Calculated properties

hybrid DFT (HSE06) gives TlCu2NbS4 (space group Ama2, No. 40) a calculated band gap of 2.64 eV.
AM05 gives Ti3Nb2AlRu6 (space group C2/m, No. 12) a calculated band gap of 0.00 eV.